Computed values

With r²SCAN, we obtain for Mn₂Ni in No. 139 a formation energy of -0.19 eV/atom.
With r²SCAN+rVV10, we obtain for Sc₄Bi₃Te in No. 65 a formation energy of -0.98 eV/atom.
Calculations on Sr₄CaTe₅ in No. 87 with r²SCAN+rVV10 yield a formation energy of -2.01 eV/atom.
With r²SCAN, we obtain for Mn₇ZnN₂ in No. 123 a formation energy of -0.36 eV/atom.
Calculations on defect chalcopyrite ZnGa₂S₄ with r²SCAN yield a formation energy of -0.89 eV/atom.
Calculations on YMnB in P4/nmm with r²SCAN yield a formation energy of -0.32 eV/atom.
Calculations on Nb₄V₂Si₅ in No. 72 with r²SCAN yield a formation energy of -0.68 eV/atom.
With r²SCAN, we obtain for TaRuSb in F-43m a formation energy of -0.46 eV/atom.